At the r²SCAN level, LiPdZn (space group Cmmm, #65) shows an E_f of -0.46 eV atom⁻¹.
According to r²SCAN, 6H-Ba3SrTa2O9 has a magnetic moment of 0.00 Bohr magnetons per atom.